TiTa4N5 (#194), compare: mixture; RPBE; V_RPBE 10.78 A^3/atom; RPBE formation energy -1.046 eV/atom; RPBE max. site moment 0.00 μ_B